Simulation summary

r2SCAN+rVV10//rev-vdW-DF2 run on CCHCC(C)O* dissociation into CCHC* and CCO* on Ir(211) (remark: not checked against measurements) finished: surface reaction energy ΔE, each adsorbate in its own cell = -0.46 eV
GGA-PBEsol run on wurtzite AlN with Ca on 12.5% of the cation sites and Zr on 12.5% of the cation sites, stress-free, one quasi-random Al36Ca6Zr6N48 cell, lowest unconstrained path found for polarization reversal in 48 formula units (remark: not checked against measurements) finished: polarization switching barrier = 52.3 meV per formula unit
rev-vdW-DF2 with HSE06 band edges run on 3C-SiC (space group F-43m), vanadium (V, which isn't a vacancy) on C's site, with the pure elements as reservoirs (remark: not checked against measurements) finished: formation energy with the Fermi level at midgap = 5.90 eV, equilibrium charge state for a mid-gap Fermi level = 2 e
r²SCAN run on NiSi (space group Pnma), helium trapped by the silicon vacancy, He next to 6 Ni and 4 Si (remark: not checked against measurements) finished: interstitial He–vacancy binding energy without zero-point correction (positive = attractive) = 2.51 eV, interstitial He–vacancy binding energy including zero-point energy (positive = attractive) = 2.57 eV
r2SCAN+rVV10 run on bare Ru(0001) following sulfur adsorption, 1.3 × 10¹⁴ cm⁻² S added, 0.76 nm² cell finished: q_Ru from Bader analysis before modification, averaged over surface Ru that will bond to 1 added S = -0.06 e, ⟨q_Bader⟩ after modification, surface Ru coordinated by 1 added S = 0.08 e, ⟨d(Ru–Ru)⟩ of the intact back bonds before modification for surface Ru bonded to 1 of the added S atoms = 2.656 Å, avg. Ru-Ru back bond length, modified surface, intact bonds, surface Ru with 1 added S = 2.704 Å
r²SCAN run on Ni replacing Si at the (011) twin boundary in C54-phase TiSi₂, one solute atom per 1.13 nm², with a the shortest axis and c the longest (remark: not checked against measurements) finished: energy change on moving the solute from a substitutional site in bulk TiSi₂ to the most stable segregation site = -0.55 eV
HSE06 (relaxed in HSE06) run on interstitial O in amorphous InGaZnO4 of low density (4.75 g/cm³), mean over sites, Fermi level at the conduction band minimum, against ½O2 (remark: a learned potential made the glass; not checked against measurements, and a related check on crystals missed) finished: formation energy at charge 0 = 0.86 eV, formation energy at charge -1 = 0.09 eV, formation energy at charge -2 = -1.40 eV
r2SCAN+rVV10 run on methyl-terminated amorphous SiO₂ with residual OH (2.8 Si-CH₃ and 1.4 OH per nm²), a model of SiOCH, reaction O-H* + Ru(EtCp)(NC4H4) → O-Ru(EtCp)* + pyrrole (Ru(EtCp)(NC4H4) = (ethylcyclopentadienyl)(pyrrolyl)ruthenium) at a full inhibitor layer of (dimethylamino)trimethylsilane (bound by SiMe3(NMe2) + H* → SiC3H9* + C2H7N; 0.7 per nm²), 1.45 nm² cell (remark: not checked against measurements; one patch of a glass that a learned potential made; the slab may have a lower form) finished: reaction energy with the products still adsorbed, referenced to the separated reactants = 0.46 eV, overall energy change of reaction from isolated reactants to isolated products = 1.48 eV
HSE06 run on N on O's site in amorphous In-Ga-Zn oxide (In:Ga:Zn = 3:1:2), at an O site originally bonded to Zn at 1.94 Å, Ga at 1.95 Å, Zn at 2.06 Å, In at 2.24 Å, Fermi level at the conduction band minimum, against ½N2 and ½O2 (remark: a learned potential made the glass; not checked against measurements, and a related check on crystals missed; one site in one model; may include the glass's own relaxation) finished: formation energy at charge +1 = 4.91 eV, formation energy at charge -1 = 3.44 eV
r2SCAN+rVV10 run on anatase TiO₂ (001), hydroxylated with 4.7 terminal OH per nm², at a HCl coverage of 0.8 per nm², 1.28 nm² cell (remark: a rebuilt layer, which a real surface needn't reach) finished: mean net atomic charge (Bader) of added Cl with 1 Ti neighbors = -0.69 e, mean Cl-Ti bond length for added chlorine bonded to 1 Ti = 2.413 Å
r2SCAN+rVV10//rev-vdW-DF2 run on SiCl₃F(a) → SiCl₂F(a) + Cl(a) on the Si-terminated (110) face of Mo₃Si (remark: not checked against measurements) finished: surface reaction energy ΔE, each adsorbate in its own cell = -0.95 eV
RPBE run on S at the Σ7(111) twist GB in fcc Cu, one solute atom per 1.16 nm² (remark: only its sign in r2SCAN was checked against measurements) finished: Rice-Wang change in cleavage work per impurity atom (negative when embrittling), impurity at its minimum-energy site on either cleaved surface = -1.56 eV